FePd3Ni2 in Cmmm | DFT (r2SCAN) | net spin moment: 1.00 μB/atom
Li<sub>3</sub>CuCl<sub>6</sub> in #146 | PBEsol+U+D3(BJ) | net spin moment: 0.20 μB/atom
Mg<sub>2</sub>Pb<sub>3</sub>Se<sub>3</sub>S<sub>2</sub> in #44 | M06-HF | computed bandgap energy: 5.67 eV
Ti<sub>2</sub>RuNiBi<sub>2</sub> in #122, +1.6% biaxial strain in the (001) plane, other dimensions held | r2SCAN+SOC | average electron effective mass: 1.00 mₑ
Sr<sub>3</sub>CaNi<sub>4</sub>O<sub>8</sub> in #6 | rigid-ion Morse (force field) (remark: without LO-TO splitting) | highest optical phonon frequency at Γ: 666 1/cm
N in #15, at 6 GPa | HSE06+D3 | d<sub>max</sub> from N to its first coordination shell: 1.100 Å | relative volume change: -34.58 %
MgCdPb2O4 in Pmm2 | rev-vdW-DF2 | longitudinal wave speed c<sub>L</sub> in a polycrystal: 2.452 km/s | isotropic aggregate V<sub>S</sub>: 1.277 km/s | Debye temperature Θ<sub>D</sub> from the average sound velocity: 163.8 K
Cu2CdGeSeS3 in Cm, ordered, space group Cm, 50% unlike pairs | BLYP (remark: doubtful: it includes the strain energy of another functional's geometry) | E<sub>f</sub>: -0.41 eV per atom
Zn2AlNSe2 in Cmc2_1 | SevenNet-0+D3(BJ) (machine-learned potential) (remark: without LO-TO splitting) | highest optical phonon frequency at Γ: 669 1/cm
CsRbH<sub>2</sub>Cl<sub>4</sub> in #97, at 1.5 GPa | HSE06+BSE | real part of the complex refractive index at 589 nm with excitonic effects: 1.782
InBiSi<sub>2</sub>O<sub>7</sub> in #5 | MACE-MPA-0 (machine-learned potential) | Voigt–Reuss–Hill shear modulus: 52.60 GPa | VRH Young's modulus: 137.4 GPa | VRH Poisson's ratio: 0.306 | longitudinal wave speed c<sub>L</sub> in a polycrystal: 5.775 km/s | isotropic aggregate V<sub>S</sub>: 3.054 km/s | Debye temperature Θ<sub>D</sub> from the average sound velocity: 430.4 K
Nb7C2N5 in Immm, -2% biaxial strain in the (010) plane | PET-OMAD-S (machine-learned potential) | E<sub>strained</sub> − E<sub>unstrained</sub>: 18.25 meV atom⁻¹ | average in-plane stress (tensile positive): -14.42 GPa
Au8Ba2Bi3Sb in Pm | vdW-DF3-opt2 | N(E) within ~0.4 eV of E<sub>F</sub>: 0.313 states/eV per atom
double perovskite LiLa<sub>2</sub>TaO<sub>6</sub>, at 3 GPa | revPBE0 | cell volume per atom: 12.8 Å3/atom
Fe6PtNi2 in P-3m1 | DFT (r2SCAN) (remark: doubtful: it includes the strain energy of another functional's geometry) | E<sub>f</sub>: 0.03 eV per atom
TaS<sub>2</sub> in #166, +1.2% uniaxial strain along [11-20] | r2SCAN+D3(BJ) | computed bandgap energy: 0.00 eV